{"compound": "Cs4BiPO5", "space_group": "Cm, #8", "method": "PBEsol", "volume [Å³ per atom]": 25}
{"compound": "Pt2Mg3", "space_group": "P-3m1, #164", "method": "HSE06", "volume [Å³ per atom]": 18}
{"compound": "HfIr5Sn4", "space_group": "P4/mmm", "method": "r²SCAN", "volume [Å³ per atom]": 17}
{"compound": "Nb2Mo2Cr6CoNi", "space_group": "P2/m, #10", "method": "PBEsol", "volume [Å³ per atom]": 13}